DFT results

4H-silicon carbide, vacancy on the C sublattice, 4H structure, k site of the C sublattice, defect charge +2, 1e20 defects per cm³, phonon-carrier scattering excluded, isotropic average; HSE06 (partly with r²SCAN force constants) + T-matrix and Boltzmann transport (remark: the same calculation in r2SCAN missed its lab check on dopants that give free carriers; the defect's scattering is probably a little low; from a small supercell, whose images affect the defect strongly; a lower structure may have been missed; this charge state may not be the stable one); reduction in lattice thermal conductivity at 300 K 59 %; 300 K thermal resistivity rise due to defects 3.1 m K/kW